atomic F adsorbed on chlorinated rutile TiO2(110), with 2.6 terminal Cl and 2.6 bridging Cl per nm², coverage of 0.87 nm⁻² by r2SCAN+rVV10 (remark: a bond of the surface opens) → length of the shortest adsorbate-to-surface F-Ti bond 1.95 Å
MoF6 adsorbate on a clean TiSi2(001) substrate (C54 phase), adsorbed as the whole molecule, 0.64 per square nanometre by optB88-vdW (remark: partly dissociated, with a bond stretched by over 18%; the thin slab distorts; the surface is metastable, as it has a lower form; at best metastable, as a reacted form is lower in r2SCAN+rVV10; a bond of the surface opens) → length of the shortest adsorbate-to-surface F-Ti bond 1.95 Å